When RbKCaH4 (I4mm) is calculated with BLYP, the computed lowest direct bandgap is 3.523 eV. We ran WC on Hf3CO2 (I4/mmm) (using the Hf3CN2 cell parameters) and found that its computed bandgap energy is 0.00 eV. We ran PBEsol+SOC on Fe2Pt (Fd-3m) and found that its DOS within ~0.2 eV of EF is 0.772 states/eV per atom, its maximum local spin moment is 2.251 μ_B and its magnitude of the largest atomic orbital magnetic moment is 0.058 μ_B. When ZrHf3C4 (P4/mmm) is calculated with GGA-PBEsol, the cell volume per atom is 12.3 Å³ per atom. We ran PET-OMAD-S (machine-learned potential) on V2Al3 (C2/m) (-1% uniaxial strain along [001]) and found that its lowest zone-centre optic mode frequency (negative when imaginary) is 208.4 1/cm. We ran HISS on Cu2CdSnTeS3 (Cm) and found that its effective mass of electrons is 0.17 m_0. When aluminum fluoride (Pm-3m) is calculated with r2SCAN+D3(BJ)-ATM, the static relative permittivity is 4.6. Measurements on AlF3 (R-3c) find a static permittivity of 6. When VMoGe4 (Cmmm) is calculated with HISS, the DOS within ~0.2 eV of EF is 0.300 states/eV per atom. When Au2K3I (P4/mmm) is calculated with N12-SX, the computed lowest direct bandgap is 2.072 eV. We ran r²SCAN on AuPdZr4 (I422) and found that its density is 8.961 g cm⁻³, its avg. NN distance rNN is 2.832 angstrom, its unit-cell edge length a is 6.752 angstrom, its length of lattice vector c is 5.433 angstrom and its average distance from the Au site to its 10 nearest neighbors is 2.855 angstrom. We ran rSCAN on AlGaZnS2O2 (C2) (-2% biaxial strain parallel to (001)) and found that its computed lowest direct bandgap is 2.089 eV. When lithium stannate (Cmmm) is calculated with WC, the effective mass of electrons is 0.34 m_0.